First-principles data

Crystal	Symmetry	Case	Method	Result
Ge5Si	Imm2	+1.5% biaxial strain in the (001) plane, other dimensions held	PBEsol	energy relative to the unstrained cell 5.124 meV/atom; mean in-plane stress, positive in tension 2.372 GPa
rhombohedral ordered Ga0.4In0.2Al0.4N	R3m	+2% (0001) biaxial strain	PBE	energy relative to the unstrained cell 12.57 meV/atom; mean in-plane stress, positive in tension 9.694 GPa
FeB-type MnB	Pnma	+2% uniaxial strain along [100], other dimensions held	PET-OMat-S (machine-learned potential)	energy relative to the unstrained cell 4.360 meV/atom; uniaxial stress, positive in tension 8.186 GPa
orthorhombic WCrGe2Si2	Amm2	+1% (001) biaxial strain	PBE	energy relative to the unstrained cell 3.261 meV/atom; mean in-plane stress, positive in tension 3.873 GPa
orthorhombic ordered PbZr0.5Ti0.5O3	Pmm2	+2.4% biaxial (010) strain at constant perpendicular cell length	PET-MAD-S 1.6 (machine-learned potential)	energy relative to the unstrained cell 11.28 meV/atom; mean in-plane stress, positive in tension 5.014 GPa
tetragonal FePtNi6	P4/mmm	uniaxially strained by +3% along [100], zero transverse strain	EAM (force field)	energy relative to the unstrained cell 7.248 meV/atom; uniaxial stress, positive in tension 6.668 GPa
orthorhombic Ti3Zn	Pmm2	-0.75% (001) biaxial strain	PET-OMat-S (machine-learned potential)	energy relative to the unstrained cell 0.885 meV/atom; mean in-plane stress, positive in tension -1.130 GPa
open-framework Si (Si24)	Cmcm	-1.5% biaxial strain in the (001) plane	spline MEAM (force field)	energy relative to the unstrained cell 7.052 meV/atom; mean in-plane stress, positive in tension -3.511 GPa
Al3BSb4	P-43m	-1% uniaxial strain along [001]	PBE	energy relative to the unstrained cell 0.524 meV/atom; uniaxial stress, positive in tension -0.604 GPa
pre-perovskite PbTiO3	I4/m	+2% uniaxial strain along [110]	MACE-MPA-0 (machine-learned potential)	energy relative to the unstrained cell 1.279 meV/atom; uniaxial stress, positive in tension 1.249 GPa
chalcopyrite silver aluminium telluride	-	[100] axis strained uniaxially by +3%	LDA	energy relative to the unstrained cell 2.878 meV/atom; uniaxial stress, positive in tension 1.095 GPa
tetragonal ordered MgS0.5Se0.5	P-4m2	[001] axis strained uniaxially by +0.8%	PBE+D3(BJ)	energy relative to the unstrained cell 0.108 meV/atom; uniaxial stress, positive in tension 0.203 GPa
orthorhombic Hf2WTaO8	Cmmm	-3% biaxial (001) strain at constant perpendicular cell length	SevenNet-l3i5 (machine-learned potential)	energy relative to the unstrained cell 34.65 meV/atom; mean in-plane stress, positive in tension -15.63 GPa
orthorhombic AuIn4	Ccce	-2% (010) biaxial strain	PET-MAD-S 1.6 (machine-learned potential)	energy relative to the unstrained cell 4.090 meV/atom; mean in-plane stress, positive in tension -1.412 GPa
hexagonal Mg2Ni	P6222	-0.75% biaxial strain in the (10-10) plane	MACE-MPA-0 (machine-learned potential)	energy relative to the unstrained cell 0.739 meV/atom; mean in-plane stress, positive in tension -0.921 GPa
hexagonal boron nitride	P-6m2	sheared by +0.75% between the [1-100] and [0001] axes	vdW-DF-cx	energy relative to the unstrained cell 0.014 meV/atom; shear stress 0.069 GPa
HP3-silicon disulfide	-	[100] axis strained uniaxially by -4.5%	PBE	energy relative to the unstrained cell 4.633 meV/atom; uniaxial stress, positive in tension -1.434 GPa
monoclinic ordered Si2.5Ge0.5N4	Pm	[100] axis strained uniaxially by -1.5%	PBEsol	energy relative to the unstrained cell 2.333 meV/atom; uniaxial stress, positive in tension -4.061 GPa
BC8 carbon	-	+1.2% (110) biaxial strain	SevenNet-l3i5+D3(BJ) (machine-learned potential)	energy relative to the unstrained cell 4.133 meV/atom; mean in-plane stress, positive in tension 10.03 GPa
W3MoO12	P4mm	-0.8% biaxial strain in the (001) plane	PET-OMat-S (machine-learned potential)	energy relative to the unstrained cell 2.590 meV/atom; mean in-plane stress, positive in tension -3.618 GPa
tetragonal CoNiCu	I4mm	-1% (100) biaxial strain	EAM (force field)	energy relative to the unstrained cell 2.195 meV/atom; mean in-plane stress, positive in tension -3.197 GPa
monoclinic ordered Ge1.5Si1.5N4	C2	uniaxially strained by +2.4% along [001], zero transverse strain	PET-OMat-S+D3(BJ) (machine-learned potential)	energy relative to the unstrained cell 6.020 meV/atom; uniaxial stress, positive in tension 7.602 GPa
hexagonal tin	P63/mmc	-0.8% (11-20) biaxial strain	GFN1-xTB (tight binding)	energy relative to the unstrained cell 1.180 meV/atom; mean in-plane stress, positive in tension -0.688 GPa
trigonal MoSeTe	P-3m1	+2% (0001) biaxial strain	PBE+D3(BJ)	energy relative to the unstrained cell 9.443 meV/atom; mean in-plane stress, positive in tension 3.450 GPa